thermal Ru ALD on Ru(0001) using sequential pulses of CpRu(CO)2Et, O2 and H2, doses: 10 Pa for 2 s then 100 Pa for 10 s then 100 Pa for 10 s, with 5 s purges / a mean-field microkinetic model on optB88-vdW//rev-vdW-DF2 (worse than guessing on published processes) (remark: this model missed its lab check; the model has no sink for the precursor's carbon, so any that stays limits growth; self-limited growth) / net Ru atom uptake per ALD cycle at 300 °C: 2.9 atoms/nm² / net Ru atom uptake per ALD cycle at 400 °C: 2.9 atoms/nm²